First-principles data

## C12H12I3N2Sb (space group P-1)
r2SCAN+rVV10 results
dE_g/dP: -238 meV/GPa
computed derivative of the band gap with respect to ln V: 2.00 eV
computed direct band gap deformation potential ∂Eg,dir/∂ln V: 2.00 eV
bulk modulus: 8.4 GPa

## NaLiPu₂Br₈ (space group No. 10)
r2SCAN+U results
6d-projected electron count per Pu site in the occupied bands: 1.8
5f-projected electron count per Pu site in the occupied bands: 5.3
VBM-referenced center of mass of the occupied Pu 5f partial DOS: -0.60 eV
4p-projected electron count per Br site in the occupied bands: 5.4
VBM-referenced center of mass of the occupied Br 4p partial DOS: -1.95 eV

## Sc4PtGa12 (space group Im-3m)
r2SCAN results
interband ε2 at 3 eV: 19
interband ε2 at 5 eV: 11

## Rb₃ThCl₇ (space group No. 8)
r2SCAN+rVV10 results
energy above hull (E_hull): 50 meV per atom
energy of cohesion: 4.08 eV/atom
density: 3.28 g/cm3
E_form (SOC): -2.439 eV/atom

## EuCuSeF (space group No. 129)
r2SCAN results
mean Bader effective charge QB of Eu: 1.58 e
mean Bader effective charge QB of Cu: 0.33 e
mean Bader effective charge QB of Se: -1.06 e
mean Bader effective charge QB of F: -0.84 e

## Ac₃WO₇ (space group No. 63)
r2SCAN+U results
2p-projected electron count per O site in the occupied bands: 4.7
VBM-referenced center of mass of the occupied O 2p partial DOS: -3.54 eV

## Li₂O₂ (space group No. 64)
r2SCAN shifted to the HSE06 gap results
RI at 589 nm (along a): 1.50
index of refraction for b-polarized light (589 nm): 1.63
RI at 589 nm (along c): 1.68

## C₁₀H₉N₃O₂S (space group No. 2)
r2SCAN+rVV10 results
volume: 9.8 Å3/atom

## In₇Bi (space group No. 225)
r2SCAN results
DOS(EF): 0.43 per eV per atom

## Rb₂VBr₂Cl₄ (space group No. 139)
r2SCAN+U+rVV10 results
effective valence band density of states (300 K): 7.4e+19 cm^-3
separation of the two highest valence bands in the VBM spin channel: 0.01 eV
energy distance to the opposite-spin VBM: 0.08 eV

## LaYSc₂S₄ (space group No. 10)
r2SCAN results
worst-axis ρ0λ: 12.8 ×10⁻¹⁶ Ω m²

## TaNi₂Au (space group No. 119)
r2SCAN results
bulk modulus B: 227 GPa